First-principles data

formula & case & theory & remark & result \\
\hline
HCOOH* → HCOO* + H* on Rh(111) precovered with 3.0 PF$_{3}$/nm² & A = 1.01 nm² & optB88-vdW//rev-vdW-DF2 & not checked against measurements & ΔE$_{rxn}$ (species adsorbed separately) -0.57 eV \\
reaction CuH* + H* → Cu* + H2* on Al/Cu-terminated θ-CuAl2(101) & - & optB88-vdW//rev-vdW-DF2 & this method puts whole depositions too far uphill & ΔE$_{rxn}$ (species adsorbed separately) 0.26 eV \\
otherwise adsorbate-free Si(001)(2×1) whose topmost atomic layer is Ge & reaction SbH* → Sb* + H* (decomposition of an adsorbed fragment; the group's H moves to a surface Ge atom that is bonded to its site) bridging neighbouring atoms of two dimers in one row (Ge and Ge), simulation cell of area 2.36 nm² & RPBE//r2SCAN+rVV10 & not checked against measurements; a state with two lone dangling bonds may have a lower, spin-polarized form & ΔE -0.24 eV \\
the reaction CHCHCC(O)CH2CH2CC* + O* → CCHCC(O)CH2CH2CC* + OH* on Ir(100) & - & optB88-vdW//rev-vdW-DF2 & not checked against measurements & ΔE$_{rxn}$ (species adsorbed separately) 0.38 eV \\
ZnF$_{2}$ (110) with one ZnF$_{2}$ unit added & ligand transfer F* + SiHCl(CH3)2 → Cl* + SiHF(CH3)2, which hands Cl to the added Zn atom (originally bonded to 5 F), cell area 1.65 nm² & HSE06-D3(BJ)//r2SCAN+rVV10 & not checked against measurements; the product has a lower form & energy change of reaction, separated reactants to products after desorption -0.55 eV; desorption energy (E$_{des}$) of the gas-phase product 0.99 eV \\
the reaction N2H4* → 2 NH2* on Mo(321) precovered with 10.8 F per nm² & 1.11 nm² cell & rev-vdW-DF2 & not checked against measurements; the layer rearranges into a higher form than its reference, and a lower one may exist & ΔE$_{rxn}$ (species adsorbed separately) -1.95 eV \\
hydroxylated α-Al$_{2}$O$_{3}$(0001) with 15.3 bridging OH per nm² & reaction O-H* + (O)2Ti(OiPr)2* → (O)3Ti(OiPr)* + iPrOH (later ligand exchange; following O-H* + Ti(OiPr)4 → O-Ti(OiPr)3* + iPrOH and then O-H* + O-Ti(OiPr)3* → (O)2Ti(OiPr)2* + iPrOH; the grafted Ti is bonded to two O and one OH of the surface), simulation cell of area 1.37 nm² & HSE06-D3(BJ)//r2SCAN+rVV10 & not checked against measurements & reaction energy to the separated products 0.63 eV; energy change to the adsorbed products, before desorption 0.21 eV; desorption energy E$_{des}$ of the gaseous product 0.42 eV \\
reaction Co(CH3CH(CH2)NC(CH3)NCH(CH3)CH3)* → Co* + CH3CH(CH2)NC(CH3)NCH(CH3)CH3* on Co/Si-terminated CoSi(100) precovered with 15.4 Si per nm² & A = 1.56 nm² & rev-vdW-DF2 & this method puts whole depositions too far uphill; the surface itself rearranges; the layer rearranges into a higher form than its reference, and a lower one may exist; the layer rearranges into a lower form than its reference; an adsorbed state may be short-lived; the layer is metastable & ΔE$_{rxn}$ (species adsorbed separately) -0.53 eV \\
elementary step AlFI* + * → AlI* + F* on Ni$_{2}$Al$_{3}$(10$\bar{1}$1) with Al termination & - & RPBE//rev-vdW-DF2 & this method puts whole depositions too far uphill & ΔE$_{rxn}$ (species adsorbed separately) -0.47 eV \\
HfAl$_{2}$O$_{5}$ with an amorphous structure & reaction Hf-O + NH3 → Hf-NH2 + H-O of one molecule with one Hf-O bond, for one 3.89 Å bond chosen for a low-energy transition state, attacked Hf bonded to 6 O, leaving O bonded to 1 Al and 2 Hf at 64°, 67° and 134° to that bond & r2SCAN on r2SCAN+rVV10 geometries & the same calculation in r2SCAN+rVV10 missed its lab check on reaction energies; a learned potential made the glass; other bonds change too; the search is unsure in glasses with a metal; the attacked bond doesn't fully break; counted from a lower form of the glass & reaction energy relative to the gas-phase molecule and the pristine glass (negative = exothermic) -0.10 eV \\
ScF3(100) at its fivefold site & ligand transfer F* + TiCl4 → Cl* + TiFCl3, which hands Cl to a top Sc atom (originally bonded to 5 F; already with 1 Cl in place of as many F), 1.62 nm² cell & HSE06-D3(BJ)//r2SCAN+rVV10 & not checked against measurements; other bonds change too & energy change of reaction, separated reactants to products after desorption -0.01 eV \\
reaction Al(iPr-amd)Cl* → Al(iPr-amd)* + Cl* on Al-terminated NiAl(100) & iPr-amd: N,N'-diisopropylacetamidinate & RPBE//rev-vdW-DF2 & this method puts whole depositions too far uphill & ΔE$_{rxn}$ (species adsorbed separately) 0.16 eV \\
reaction TaH2(NH3)Cp2* → TaH2Cp2* + NH3* on N-terminated ε-TaN(10-11) & - & rev-vdW-DF2 & this method puts whole depositions too far uphill; an adsorbate's ring lies on the surface, and has nearly left its metal & ΔE$_{rxn}$ (species adsorbed separately) -1.40 eV \\
reaction Ti(C$_{6}$H$_{6}$)$_{2}$* → Ti(C$_{6}$H$_{6}$)* + C$_{6}$H$_{6}$* on Si/Ti-terminated C54-TiSi$_{2}$(131) (axes a < b < c) & - & rev-vdW-DF2 & this method puts whole depositions too far uphill & ΔE$_{rxn}$ (species adsorbed separately) -2.03 eV \\
CH$_{3}$OH* dissociation into CH$_{3}$* and OH* on Ru(0001) with 2.9 preadsorbed CH$_{2}$CHCH$_{2}$ per nm² & A = 1.02 nm² & RPBE//rev-vdW-DF2 & not checked against measurements & ΔE$_{rxn}$ (species adsorbed separately) -0.14 eV \\
reaction HfCl* → Hf* + Cl* on the Hf/N-terminated HfN(100) surface & - & rev-vdW-DF2 & this method puts whole depositions too far uphill & ΔE$_{rxn}$ (species adsorbed separately) 0.58 eV \\